{"compound": "low-density amorphous InGaZnO4 (4.75 g/cm³)", "system": "O atom (bonded to 1 Ga and 2 Zn; to 1 In, 1 Ga and 2 Zn without the defect; 3.21 Å from the defect) at interstitial H (charge -1; as a hydroxyl; nearest metals Zn at 2.6 Å, In at 2.8 Å, In at 2.8 Å, Zn at 2.9 Å and Zn at 3.1 Å)", "method": "HSE06 on r2SCAN geometries", "remark": "such values missed their lab check; a learned potential made the glass; it may ionize in a larger cell; metals trap two of the electrons, and in HSE06 such forms are almost never as stable as charge +1", "¹⁷O quadrupolar coupling constant C_Q [MHz]": 5.05}
{"compound": "otherwise H-passivated Si(110) surface", "system": "reaction NH3(g) → NH2* + H* (dissociative adsorption) at two bonded surface atoms (bare Si and bare Si), 1.25 nm² cell", "method": "HSE06-D3(BJ)//r2SCAN+rVV10 with a ωB97M-V cluster correction", "remark": "r2SCAN+rVV10 missed its lab check on barriers", "activation barrier from the adsorbed state [eV]": 1.28, "apparent barrier referenced to separated reactants [eV]": -0.32, "activation energy of the reverse reaction [eV]": 2.19}
{"compound": "orthorhombic antipolar Hf0.5Zr0.5O2 (space group No. 61, Pbca) containing magnesium on 3.12% of its cation sites and charge-balancing oxygen vacancies on 1.56% of its O sites", "system": "clamped to the polar phase's (111) plane at +3% biaxial strain, in its own lowest orientation, one quasi-random Zr16Hf15MgO63 cell", "method": "r2SCAN+rVV10", "crystal volume per cation-sublattice site [Å³]": 34.60, "in-plane film stress, averaged over the two in-plane directions (tensile > 0) [GPa]": 11.0}
{"compound": "an O vacancy near the interface of HfO2 on Si(001)", "system": "0.3 Å into the amorphous HfO2 from interface 1, the upper (001) face of Si against HfO2, total charge 0, reaction: among the atoms of the O vacancy + H2, a step that breaks Si-H, Si-H and O-Hf and forms Si-H and Si-H", "method": "r2SCAN", "remark": "one path at one site in one model; not checked against measurements", "ΔE_rxn [eV]": 0.30}
{"compound": "pristine (100) surface of TiN", "system": "reaction HCOOH → CHO2* + H* (by C-H scission, on the surface's metal atoms), 1.16 nm² cell, gas at 10 Pa", "method": "transition-state theory on r2SCAN+rVV10", "remark": "this method missed its lab check on sticking probabilities; assumes that the H is carried off; with estimated vibrations", "log10(r_net / s⁻¹) per site at 150 °C, competing reactions neglected": 0.2, "log10(r_net / s⁻¹) per site at 250 °C, competing reactions neglected": 1.1, "log10(r_net / s⁻¹) per site at 350 °C, competing reactions neglected": 0.9, "log10(r_net / s⁻¹) per site at 450 °C, competing reactions neglected": 0.8}
{"compound": "Si0.5Ge0.5(100)-(2×1), with one H on each dimer atom, after replacing 4.9 H per nm² by F", "system": "removal of one surface atom as GeF4(g), 1.23 nm² cell", "method": "r2SCAN+rVV10", "remark": "not checked against measurements; a rebuilt layer, which a real surface needn't reach; an upper bound; one random arrangement of the alloy", "energy of removal at the most favourable site found, using surface ligands where any are needed [eV]": 6.19}
{"compound": "Ni2Si", "space_group": "No. 62", "system": "Ni–vacancy pair on the Si sublattice", "method": "RPBE", "remark": "not checked against measurements", "pair binding energy (isolated defects minus complex) for Si vacancy and Ni on Si's site [eV]": -0.02}
{"compound": "gas-phase silylation TS for SiH2Cl2 + SiHCl3 → SiHCl2SiCl3 + H2", "system": "singlet path", "method": "ωB97X-D3(BJ)", "absolute frequency of the imaginary mode [cm-1]": 1210, "length of the extra silicon-hydrogen bond connecting the two reaction partners [Å]": 1.61, "Si-H Mayer bond order (extra bond between the reactants)": 0.35, "sum of Hirshfeld charges on the atoms of the first reactant [e]": 0.08}
{"compound": "amorphous SiO2 with 4.1 OH/nm²", "system": "reaction O-H* + Ru(EtCp)2 → O-Ru(EtCp)* + EtCpH (Ru(EtCp)2 = bis(ethylcyclopentadienyl)ruthenium) at a full inhibitor layer of tris(dimethylamino)(methyl)silane (bound by SiMe(NMe2)3 + H* → SiC5H15N2* + C2H7N; 1.4 per nm²), 1.45 nm² cell", "method": "optB88-vdW//r2SCAN+rVV10", "remark": "not checked against measurements; one patch of a glass that a learned potential made; the slab has a lower form", "transition-state energy referenced to the reactants at infinite separation [eV]": 1.25, "Ea from the adsorbed state [eV]": 2.42, "energy of the adsorbed products relative to the separated reactants [eV]": 0.27, "overall reaction energy, separated reactants to separated products [eV]": 1.93}
{"compound": "In-Ga-O in the amorphous phase (In:Ga at. ratio 1:5)", "system": "O atom (bonded to 3 Ga at 1.82 to 2.08 Å), defect-free, quenched sample 2", "method": "HSE06 on r2SCAN geometries", "remark": "such values missed their lab check; a learned potential made the glass", "¹⁷O quadrupolar coupling constant C_Q [MHz]": -4.62}
{"compound": "W(110) (clean surface)", "system": "ordered monolayer of the thiol C2H6S (R-SH → RS* + ½ H2, R = ethyl), 4.72 molecules per nm², 1 per cell", "method": "rev-vdW-DF2", "remark": "this kind of calculation missed its lab check; such changes were mostly too negative", "change in work function after coating (Δφ) [eV]": -2.11}
{"compound": "the reaction Si2H6* + Cl* → SiH3SiH2* + HCl* on Mo(110) precovered with 8.9 Cl per nm²", "system": "1.12 nm² cell", "method": "r2SCAN+rVV10//rev-vdW-DF2", "remark": "the same calculation in rev-vdW-DF2 missed its lab check on clean surfaces' barriers; an adsorbed state may be short-lived; the layer rearranges into a higher form than its reference, and a lower one may exist; only an estimate, as no saddle converged", "reaction barrier referenced to the separately adsorbed reactants [eV]": 1.68, "reverse reaction barrier with respect to separately adsorbed products [eV]": 0.78}